First-principles data

According to r2SCAN ΔSCF, a Cd<sub>Hf</sub> center in monoclinic hafnium dioxide (charge 0, atom: O with 1 O at 1.49 Å and 2 Hf at 2.11 to 2.28 Å, 3.0 Å from the defect) (remark: such values missed their lab check) has an initial-state contribution to the O 1s core-level shift relative to the same site in the perfect crystal of 2.78 eV.